Within r²SCAN, BiCuTe$_{2}$ (bismuth copper telluride) (space group #156) is found to have a modulus of rigidity of 22 GPa and a Young's modulus (Y) of 58 GPa.

Within r²SCAN, intermetallic Fe$_{3}$Co (space group #123) is found to have a modulus of rigidity of 106 GPa and a Young's modulus (Y) of 270 GPa.

Mg$_{2}$Cu$_{6}$Si$_{3}$ (magnesium copper silicide) (space group #72) was studied in r²SCAN, where its calculated density equals 5.78 g/cm3, its formation energy with respect to competing phases equals 234 meV per atom, its cohesive energy (E$_{coh}$) equals 3.65 eV atom⁻¹ and its Fermi-level density of states equals 0.26 per eV per atom.

Within r²SCANh, GeWO$_{4}$ (space group #33) is found to have a total (electronic + ionic) dielectric constant of 25.3.

Within r²SCAN, Ba$_{2}$SiSb$_{4}$ (space group #8) is found to have a volume of 33.8 Å^3/atom.

The (20-21) surface of V$_{4}$CAs$_{3}$ (space group #194) was studied in PBEsol, where its surface formation energy equals 2.10 J/m2.

Ir$_{3}$Rh$_{2}$AgSb$_{4}$Te$_{2}$Se$_{6}$ (space group #143) was studied in Meep, on r²SCAN+rVV10, where its wire grid polariser extinction ratio (ER) at 365 nm equals 41.0 dB and its optical transmittance of the wire grid at a wavelength of 365 nm equals 62 %.

Within derived from AMSET without the carriers' screening of phonons (r²SCAN's bands fitted to HSE06's, with spin-orbit coupling), and from the phonons' Boltzmann equation (r²SCAN), ilmenite-type CuVO3 (space group R-3) is found to have a dimensionless figure of merit at 600 K, optimized over hole concentration, with the phonon thermal conductivity scaled from 300 K of 0.27.